r2SCAN+rVV10 predicts that the reaction Si-O + H2 → Si-H + H-O of one molecule with one Si-O bond in FSG dielectric (SiOF) with [F] = 7 at.% (Si36F8O68) (attack at the Si of one SiO4 unit, 1.62 Å bond taken as typical, leaving O shared by 2 Si with a bridging angle of 150°) (remark: the glass is a bond-switching model) has a zero-point correction to the energy of the molecule beside the bond before it reacts (relative to the free gas and the empty glass) of 0.03 eV, a zero-point correction to the transition-state energy (relative to the free gas and the empty glass) of 0.13 eV and a zero-point correction to the reaction energy (from the free gas and the empty glass) of 0.26 eV.
r2SCAN+rVV10 predicts that the reaction Si-O + HF → Si-F + H-O of one molecule with one Si-O bond in amorphous-phase SiO2 (attack on Si bonded to 4 O, cleaving one 1.65 Å bond to O that bridges 2 Si at 157°, site chosen for low product energy) (remark: a learned potential made the glass) has a zero-point correction to the energy of the molecule beside the bond before it reacts (relative to the free gas and the empty glass) of 0.08 eV, a zero-point correction to the transition-state energy (relative to the free gas and the empty glass) of 0.00 eV and a zero-point correction to the reaction energy (from the free gas and the empty glass) of 0.11 eV.